r2SCAN+D3(BJ) predicts that the neutral indium self-interstitial in tetragonal La₄InTe₃ in I4/mmm, #139 (vs. pure elements, 32 atoms/cell) has a formation energy of 2.69 eV. DFT-LDA predicts that a titanium-on-indium substitution in tetragonal MgInAlTe₄ in I4̄, #82 (1/5 substitution) (remark: doubtful: it includes the strain energy of another functional's geometry) has a substitution energy of 0.41 eV. HSE03+SOC predicts that the (010) surface of SrPtZn in Pnma (8.9 Å film) (remark: doubtful) has a density of states within about 0.2 eV of the Fermi level of 0.373 states/eV per atom. r²SCAN gives a cobalt-on-nickel substitution (next to 3 Cu and 9 Ni) in rhombohedral NiCu in R3̄m, #166 (with 6.25% cobalt) a lattice constant a of 2.485 Å, a lattice constant c of 49.04 Å, a mean distance from the doped site to its 12 nearest neighbours of 2.484 Å and a change in volume per atom of 0.233 %. optB86b-vdW gives the orthorhombic CoNiSi (001) surface in Pnma, #62 (14.0 Å thick film) a density of states within about 0.2 eV of the Fermi level of 0.902 states/eV per atom. GGA-PBEsol gives tetragonal Y₆Cu₂ZnAg₃ in I4mm, #107 a density of states within about 0.4 eV of the Fermi level of 0.827 states/eV per atom, a shear modulus (Hill average) of 33.23 GPa, a Young's modulus (Hill average) of 86.87 GPa, a highest zone-centre vibration of the computed cell of 159.9 cm⁻¹, a Poisson's ratio (Hill average) of 0.307 and a longitudinal speed of sound in a polycrystal of 4.236 km/s. r2SCAN+rVV10 gives a sheet of SnGeSe2 in P21/c (1 layer) a mean distance to the nearest neighbour of 2.580 Å, a height between the outermost atoms of 2.960 Å, a lattice constant a of 4.568 Å and a lattice constant b of 7.939 Å. optB88-vdW gives a neutral O vacancy (next to 3 Mg and 1 Sn) in Mg3ZnSn2O8 in Imm2 (28-atom cell) a calculated widest gap near the Fermi level of 1.458 eV and a calculated gap between filled and empty levels of 1.458 eV.